OH-terminated amorphous SiO₂ (4.1 OH nm⁻²), C atom (in C11H24N3Zr; bonded to 3 H and N; C-N 1.44 Å; one of 2 alike) of reacted ZrCp(NMe2)3 (turned into C11H24N3Zr (with H from the slab, on O)), 0.69 nm⁻² coverage by HSE06 ΔSCF on r2SCAN+rVV10 geometries (remark: not checked against measurements; one small patch, and a learned potential made the glass; the surface is metastable, as it has a lower form; other products may be lower) -> ΔBE(C 1s) relative to C bound to 3 H and N in CpZr(NMe2)3 vapor -0.56 eV
adsorbate-free Ir (111) facet, C atom (bonded to 3 C and Pt) of intact adsorbed Pt(MeCp)Me3, 0.98 nm⁻² coverage by PBEsol ΔSCF on r2SCAN+rVV10 geometries (remark: not checked against measurements) -> core-level C 1s binding-energy shift (relative to C bonded to 3 C and Pt in gaseous Pt(MeCp)Me3, after adding the adsorbate-free surface's work function) -0.40 eV
adsorbate-free Mo (110) facet, C atom (in C2H5; bonded to 3 H and C, and to Mo of the surface) of reacted AlEt3 (split into C4H10Al (on Mo) and C2H5 (on Mo)), 0.89 nm⁻² coverage by r2SCAN ΔSCF on r2SCAN+rVV10 geometries (remark: not checked against measurements; other products may be lower) -> core-level C 1s binding-energy shift (relative to C bonded to 3 H and C in gaseous AlEt3, after adding the adsorbate-free surface's work function) -0.45 eV, initial-state part of the C 1s shift (relative to C bonded to 3 H and C in gaseous AlEt3, after adding the adsorbate-free surface's work function) 2.42 eV, final-state (screening) part of the C 1s shift (relative to C bonded to 3 H and C in gaseous AlEt3, after adding the adsorbate-free surface's work function) -2.87 eV
F-terminated m-HfO₂(1̄11) (18.3 F nm⁻²), C atom (bonded to 3 H and N; one of 8 alike) of intact adsorbed Hf(NMe2)4, 0.76 nm⁻² coverage by r2SCAN ΔSCF on r2SCAN+rVV10 geometries (remark: not checked against measurements; the surface is metastable, as it has a lower form; a bond of the surface opens) -> C 1s core-electron binding energy shift (ΔCEBE) relative to C coordinated by 3 H and one N in the free TDMAH molecule 1.45 eV, ΔBE_initial(C 1s) relative to C bound to 3 H and N in gas-phase TDMAHf 2.40 eV, C 1s BE shift, final-state part (ref. C bonded to 3 H and N in TDMAH gas) -0.95 eV
bare amorphous Al2O3, C atom (in C2H6Al; bonded to 3 H and Al) of reacted AlMe2Cl (split into C2H6Al (on Al and O) and Cl (on Al)), coverage 0.90 per nm² by HSE06 ΔSCF on r2SCAN+rVV10 geometries (remark: not checked against measurements; one small patch, and a learned potential made the glass; other products may be lower) -> C 1s BE shift from the vapor-phase Me2AlCl value for C with bonds to 3 H and Al -0.31 eV
Ru(0001) surface with a monolayer of hydrogen adsorbed at fcc hollow sites, C atom (in C3H7O; bonded to 3 H and C; one of 2 alike) of reacted acetone (turned into C3H7O (with H from the slab, on Ru)), 0.99 nm⁻² coverage by RPBE ΔSCF on r2SCAN+rVV10 geometries (remark: not checked against measurements; other products may be lower; the hole is probably overscreened in this small cell) -> core-level C 1s binding-energy shift (relative to C bonded to 3 H and C in gaseous acetone, after adding the adsorbate-free surface's work function) -1.44 eV
bare Si(100) slab with p(2×2) dimer buckling, C atom (bonded to 3 H and Pt; C-Pt 2.10 Å) of intact adsorbed Pt(MeCp)Me3, 0.85 nm⁻² coverage by r2SCAN ΔSCF on r2SCAN+rVV10 geometries (remark: not checked against measurements; partly dissociated, with a bond stretched by over 18%; at best metastable, as a reacted form is lower; a charge-transfer final state, so the main line may lie higher) -> core-level C 1s binding-energy shift (relative to C bonded to 3 H and Pt in gaseous Pt(MeCp)Me3) -1.06 eV, final-state (screening) part of the C 1s shift (relative to C bonded to 3 H and Pt in gaseous Pt(MeCp)Me3) -1.64 eV
β-Si3N4(0001) with 6.0 NH2 and 6.0 NH per nm², C atom (in C3H7Cl2Si; bonded to 2 H, C and Si) of the adsorbed product of the step N-H* + Si(nPr)Cl3 → N-Si(nPr)Cl2* + HCl, coverage 0.67 per nm² by HSE06 ΔSCF on r2SCAN+rVV10 geometries (remark: not checked against measurements; the product may have lower forms) -> core-level C 1s binding-energy shift (relative to C bonded to 2 H, C and Si in gaseous Si(nPr)Cl3) -1.93 eV